## NiPu<sub>2</sub>O<sub>8</sub> (space group C2/m, #12)
r2SCAN meta-GGA results
effective hole mass along a direction 19° from the a axis: 2.0 mₑ
hole effective mass along the b axis: 2.1 mₑ
hole effective mass at 19° from the c* axis: 6.6 mₑ

## Cs2SeBr4Cl2 (space group I4/mmm)
r²SCAN+rVV10 results
hole effective mass in the ab plane: 0.85 mₑ

## Gd(NO<sub>3</sub>)(OH)<sub>2</sub> (space group P2<sub>1</sub>, #4)
r²SCAN+rVV10 results
effective hole mass along a direction 10° from the a axis: 14 mₑ
hole effective mass along the b axis: 14 mₑ
hole effective mass at 10° from the c* axis: 24 mₑ

## KTl<sub>2</sub>ZnF<sub>5</sub> (space group Immm, #71)
r2SCAN meta-GGA results
c-axis hole effective mass: 1.3 mₑ
hole effective mass along the b axis: 2.2 mₑ
m<sub>h</sub>* along a: 3.5 mₑ

## RaCdF<sub>4</sub> (space group Cmc2<sub>1</sub>, #36)
r2SCAN meta-GGA results
m<sub>h</sub>* along a: 0.67 mₑ
c-axis hole effective mass: 20 mₑ

## RbAg<sub>2</sub>InBr<sub>6</sub> (space group R3, #146)
r²SCAN+rVV10 results
hole effective mass in the ab plane: 2.3 mₑ
c-axis hole effective mass: 1.1 mₑ

## BaP<sub>2</sub> (space group P2<sub>1</sub>/c, #14)
r²SCAN+rVV10 results
effective hole mass along a direction 12° from the a axis: 0.76 mₑ
hole effective mass along the b axis: 1.0 mₑ
hole effective mass at 12° from the c* axis: 1.1 mₑ

## AsHS2 (space group Pna21)
r²SCAN+rVV10 results
c-axis hole effective mass: 1.5 mₑ
hole effective mass along the b axis: 2.2 mₑ
m<sub>h</sub>* along a: 7.2 mₑ

## C<sub>4</sub>H<sub>6</sub>N<sub>4</sub>O<sub>4</sub> (space group P-1, #2)
r²SCAN+rVV10 results
hole eff. mass (10° from [01−1]): 4.3 mₑ
hole eff. mass (23° from [011]): 16 mₑ

## Cs<sub>3</sub>Cd<sub>2</sub>MnBr<sub>9</sub> (space group P-3m1, #164)
r²SCAN+U+rVV10 results
hole effective mass in the ab plane: 0.67 mₑ
c-axis hole effective mass: 0.73 mₑ

## FeBPO<sub>4</sub>(OH)<sub>2</sub> (space group P3<sub>2</sub>21, #154)
r²SCAN+U results
c-axis hole effective mass: 5.5 mₑ

## Tl2HgUBr6 (space group P1)
r²SCAN+U results
hole eff. mass (8° from [01−1]): 1.8 mₑ
effective hole mass along a direction 20° from the a axis: 7.5 mₑ
hole eff. mass (16° from [1−1−1]): 13 mₑ